First-principles data

YGeNO2 (Imma) by DFT (PBEsol) -> E_form -1.9 eV per atom
SnZnS2 (P63mc) by rVV10 -> elastic stiffness c13 20.31 GPa, elastic stiffness c33 63.85 GPa, elastic stiffness c44 10.11 GPa, Hill-averaged Poisson ratio 0.324
rhombohedral Te₂Se (R3m) by rev-vdW-DF2 -> frequency of the lowest Γ-point optical mode (negative values denote imaginary frequencies) 89.07 cm^-1
hexagonal KAlSi (P6₃/mmc) by DFT (PBEsol) (remark: doubtful) -> low-frequency dielectric constant 18
NbCo2Zn (Fm-3m), +2.4% biaxial strain in the (001) plane by DFT (PBEsol) -> average volume per atom 13 Å3/atom
monoclinic K₂PdS₃ (C2/m) by DFT (r2SCAN) -> highest Γ-point phonon frequency of the simulation cell 300.5 cm^-1
rhombohedral Cs₂SnTeO₆ (R3) by DFT (r2SCAN) -> conduction-band effective mass 0.46 m0
BaTiF6 (R-3m) by PBEsol+SOC -> calculated direct band gap 4.678 eV
tetragonal BaSr₂SnO (P4/mmm) by DFT-LDA -> E_form -1.7 eV per atom
orthorhombic Rb₂MgICl₃ (Immm) by DFT (PBEsol) -> E_form -1.8 eV per atom
tetragonal Al₄Sn (I4/m) by DFT (PBEsol) -> average volume per atom 18 Å3/atom
hexagonal LiAuC₂ (P6̄m2) by hybrid DFT (HSE06) -> E_form 0.2 eV per atom
tetragonal InSc₂Zr (P4/mmm) by hybrid DFT (HSE06) -> DOS within ~0.2 eV of E_F 0.676 states/eV per atom, average v_F 3.973 10⁵ m/s
cubic HfNbCr₄ (F4̄3m) by DFT-LDA -> DOS within ~0.2 eV of E_F 0.646 states/eV per atom
monoclinic LaLuY₂O₆ (Pm), +0.5% uniaxial strain along [100] by DFT (r2SCAN) -> low-frequency dielectric constant 20
tetragonal Ag₄IrCu (I422) by DFT-LDA -> DOS within ~0.2 eV of E_F 0.489 states/eV per atom